Calculated properties

* a-HfO2 slab with 6.7 surface OH per nm², reaction [C4H9O3P]H* + Ru(EtCp)2 → [C4H9O3P]Ru(EtCp)* + EtCpH (Ru(EtCp)2 = bis(ethylcyclopentadienyl)ruthenium) at a full inhibitor layer of butylphosphonic acid (bound by BuPO3H2 + OH* → PC4H10O3* + H2O; 3.3 per nm²), less one molecule per cell,, 1.19 nm² cell: HSE06-D3(BJ)//r2SCAN+rVV10 (remark: not checked against measurements; one patch of a glass that a learned potential made) ΔE, separated reactants → adsorbed products 0.87 eV, overall reaction energy, separated reactants to separated products 1.45 eV
* clean TiN (100) facet, tricarbonyl(trimethylenemethane)ruthenium adsorbed on a full inhibitor layer of butylamine (bound by BuNH2 → C4H10N* + ½ H2; 5.6 per nm²), less one molecule per cell,, 1.78 nm² cell: r2SCAN+rVV10 (remark: its electronic state is in doubt) closest approach of the molecule's O to any inhibitor H atom 2.51 Å, z(Ru, precursor) − z(top heavy atom, undisturbed layer) 1.7 Å, Bader charge of the adsorbate -0.01 e